Calculated properties

HI adsorbed on a bare NiSi(010) slab, Pnma convention with the shortest lattice constant along b (molecular adsorption, coverage 0.89 nm⁻²) was studied in RPBE (remark: the thin slab distorts; at best metastable, as a reacted form is lower in r2SCAN+rVV10), where its closest bonding distance of adsorbate I to surface Ni equals 2.76 Å. Within rev-vdW-DF2, iodine adatom on the (111) surface of nickel is found to have a shortest interfacial I–Ni bond, adsorbate I to surface Ni of 2.55 Å.